First-principles data

As3 Be1 Ge2 Mg1 P1 [P1, no. 1] was studied in DFT (PBEsol), where its V/N equals 21 A^3/atom.
Within r2SCAN+rVV10, MgZn5S4Se2 [P3m1] is found to have a computed direct gap Eg,dir of 2.150 eV.
Within vdW-DF-C09, Mo3 Ti1 [Immm, no. 71] is found to have a density of states within about 0.4 eV of the Fermi energy of 0.694 states/eV per atom.
Within r2SCAN meta-GGA, B4 Ta1 Ti1 [Pmmm, no. 47] (1/1 SL) is found to have a resistivity ρ at 300 K of 6 uOhm cm.
Within DFT-LDA, S2 Se1 Te1 Zn4 [Cm, no. 8] is found to have a computed bandgap of 0.9 eV.
Within HSE06 hybrid DFT, Ir1 Pt3 Rh4 [R-3m, no. 166] is found to have a density of states within about 0.2 eV of the Fermi energy of 1.141 states/eV per atom.
Al1 Cu3 S4 [I-42m, no. 121] was studied in MACE-MPA-0 (machine-learned potential), where its Hill shear modulus equals 24.94 GPa, its E_Hill equals 67.44 GPa, its single-crystal elastic constant C11 equals 93.72 GPa, its single-crystal elastic constant C12 equals 66.77 GPa, its single-crystal elastic constant C13 equals 67.08 GPa and its single-crystal elastic constant C33 equals 94.42 GPa.
Within HSE06 hybrid DFT, ZrTi3Pd2 [Amm2] is found to have a polycrystalline longitudinal sound velocity of 5.467 km s⁻¹, a polycrystalline transverse sound velocity of 2.744 km s⁻¹ and a Debye temperature (elastic) of 356.8 K.
Ba2 H1 N1 [P-3m1, no. 164] was studied in r2SCAN meta-GGA, where its computed bandgap equals 1.8 eV.
Within HSE12, Cd3 Mg1 Se2 Te2 [Amm2, no. 38] is found to have a hole conductivity effective mass (directional harmonic mean) of 0.313 m₀, a Hill shear modulus of 15.67 GPa, an E_Hill of 42.11 GPa, a Poisson's ratio from the Hill-averaged bulk and shear moduli of 0.344, a polycrystalline longitudinal sound velocity of 3.583 km s⁻¹ and a polycrystalline transverse sound velocity of 1.748 km s⁻¹.
Pb4CdSe2Te3 [R3m] was studied in MACE-MPA-0 (machine-learned potential), where its lowest Γ-point phonon frequency excluding acoustic modes (imaginary reported as negative) equals 26.44 1/cm.
Within DFT (PBEsol), In2 Sb1 Sn1 [R3m, no. 160] is found to have a single-crystal elastic constant C13 of 44.19 GPa, a single-crystal elastic constant C33 of 65.17 GPa, a single-crystal elastic constant C44 of 19.00 GPa, a direction-averaged Drude plasma frequency of 6.293 eV, an intraband plasma frequency ωp (E ∥ ab) of 5.122 eV and a Drude plasma energy ħω_p along the c axis of 8.145 eV.